When the (10-10) facet of hexagonal LaCuIn (space group P-62m) (12.9 Å thin film) is calculated with r²SCAN, the surface energy per unit area is 1.12 J m⁻².
We ran r²SCAN on the (100) facet of orthorhombic Sc<sub>2</sub>SbS (space group Pnma) (9.9 Å thin film) and found that its surface energy per unit area is 1.32 J m⁻².
When the (100) surface of InGaS2 (space group P21/m) (12.7 Å film) is calculated with HISS (remark: doubtful: it includes the strain energy of another functional's geometry), the surface energy per unit area is 0.09 J m⁻².
We ran GGA-PBEsol on the (001) facet of monoclinic Ti<sub>2</sub>Cr<sub>2</sub>C<sub>3</sub> (space group C2/m) (14.4 Å thin film) and found that its surface energy per unit area is 2.53 J m⁻².